V_O with 2 added H near the a-ZrO$_2$/a-SiO$_2$ interface (z = 1.2 Å into amorphous ZrO$_2$, with z = 0 at interface 1) was studied in HISS (remark: one site in one model; a metastable level in HSE06; the same calculation in HSE06 missed its lab check), where its transition level above valence band of amorphous ZrO2 (+2/+1) equals 4.81 eV and its transition level above valence band of amorphous ZrO2 (+1/0) equals 3.23 eV.
Within HSE, a substitutional germanium impurity adjacent to a substitutional sulfur impurity in Si (charge +1, spin 1/2, about C3v symmetry, nucleus: Si with 4 Si at 2.35 to 2.36 Å, 7.97 Å from the atom with the most spin, mean of 3 alike) is found to have a net spin on the atom (in its Voronoi cell) of 0.007 electrons, a net s spin on the atom (in its PAW sphere) of 0.001 electrons and a net p spin on the atom (in its PAW sphere) of 0.001 electrons.
a 6-atom Nb cluster on bare RuAl(110) (lowest form found, unreacted with the surface) was studied in r²SCAN+rVV10 (remark: this method missed its lab check; the program warned about an electronic state; the slab's magnetism may be an artefact), where its binding energy per atom against isolated adatoms (positive if bound) equals 0.03 eV, its energy to detach one atom as an isolated adatom equals -0.05 eV, its energy per atom relative to the bulk metal equals 0.40 eV, its binding energy per atom against free atoms (positive if bound) equals 6.35 eV, its energy to split into adsorbed clusters of 4 and 2 atoms equals 0.72 eV and its energy to split into adsorbed clusters of 3 and 3 atoms equals 0.78 eV.
Within HISS + one-dimensional multiphonon theory with HSE06 coupling, Cl on C's site in C [Fd-3m] (net spin 3 μB at charge 0 and 2 μB at charge -1) (remark: the spin is unsure; from an extrapolated curve; such values missed their lab check badly, and real capture can be far faster) is found to have a direct multiphonon capture cross-section at 300 K (electron capture at charge 0) of 1.1e-19 cm².
Within ωB97X-D3(BJ), the reactant complex of the gas-phase oxidative addition Ru(CH2CHCHCH2)(CO)2 + CH3CH2I → Ru(CH2CHCHCH2)(C2H5)I(CO)2 (singlet) is found to have an entropy at 298 K and 1 bar relative to the separated reactants of -179.8 J/(mol K) and a total Hirshfeld charge on the first reactant's atoms of -0.20 e.
Within r²SCAN+rVV10, 1T-HfS$_2$ (monolayer, free-standing), defect: Sn adatom is found to have a most stable charge with Fermi level in mid gap of 2 e.
an N vacancy with added 2 H near the interface of Al2SiO5 on GaN(0001) (1.5 Å into the GaN from interface 1, the Ga face, (0001), of GaN against Al2SiO5) was studied in HISS (remark: one site in one model; its depth differs with its charge; the same calculation in HSE06 missed its lab check), where its transition level above valence band of GaN (+1/-1) equals 3.60 eV.
Within optB86b-vdW on r²SCAN geometries, the lithium interstitial in molybdenum nitride MoN [Pnma] (remark: not checked against measurements; the perfect host can distort, which makes this less sure) is found to have a solution energy (against bulk Li) of 2.55 eV.